DFT results

According to SCAN, a (11-20)-oriented hexagonal AsBr2KSn2 surface (P-6m2) (8.3 Å thick film) has an electron affinity of 3.5 eV.

At the PW91 level, a (11-20)-oriented rhombohedral GeSi3 surface (R3m) (7.8 Å thick hydrogen-passivated film) shows an electron affinity of 3.5 eV.

According to r²SCAN, a (001)-oriented surface of monoclinic yttrium niobate (YNbO4) (P2/c) (5.3 Å thick film) has an electron affinity of 3.0 eV.

According to LDA, a (11-20)-oriented rhombohedral sodium indium selenide NaInSe2 surface (R-3m) (4.0 Å thick film) has an electron affinity of 3.6 eV.

According to PW91, the (10-11) surface of Li2HfN2 (P-3m1) (10.0 Å film) has an electron affinity of 2.0 eV.

At the PBE level, a (100)-oriented surface of tetragonal aluminium vanadate (AlVO4) (I-4m2) (7.4 Å thick film) shows an electron affinity of 6.7 eV.

According to LDA, a (100)-oriented surface of tetragonal digallium pentatelluride (Ga2Te5) (I4/m) (11.8 Å thick film) has an electron affinity of 4.7 eV.

According to PBEsol, a (010)-oriented monoclinic Ge3Se2Sn2Te3 surface (Cm) (8.3 Å thick film) has an electron affinity of 4.0 eV.